Computed values

1. one hydrogen atom introduced into the amorphous W2C structure, averaged over structural models, ZPE neglected: PBEsol on rescaled r²SCAN geometries (remark: not checked against measurements; a learned potential made the glass) solution energy per atom at the most stable site relative to H2 gas -0.26 eV
2. one sulfur atom introduced into the amorphous TaN structure, in one cell, at the most stable site, with nearby atoms Ta 2.49, Ta 2.56, Ta 2.56, Ta 2.57, Ta 2.58, N 2.84, N 2.86, Ta 3.13 Å away, without zero-point energy: PBEsol on rescaled r²SCAN geometries (remark: not checked against measurements; a cell of the glass isn't fully settled; a most stable site has a host atom moved to another place, and a lower one may have been missed; a learned potential made the glass) solution energy Es per dissolved atom at the energetically preferred site, from S2 gas (spin S = 1) -2.10 eV
3. one boron atom introduced into the amorphous W2N structure, averaged over structural models, ZPE neglected: PBEsol on rescaled r²SCAN geometries (remark: not checked against measurements; the glass itself settled at a site, which makes this unsure; a most stable site has a host atom moved to another place, and a lower one may have been missed; a cell of the glass isn't fully settled; a learned potential made the glass) ΔE_sol per atom at the most stable site, referenced to α-B (rhombohedral) -1.51 eV
4. one carbon atom introduced into the amorphous Ta75Si25 structure, single model cell, deepest site, distances to Ta of 2.11, 2.12, 2.19, 2.21, 2.29, 2.31 Å, excluding zero-point vibrations: PBEsol on rescaled r²SCAN geometries (remark: not checked against measurements; a learned potential made the glass) heat of solution per atom at the most favorable site, relative to diamond -1.48 eV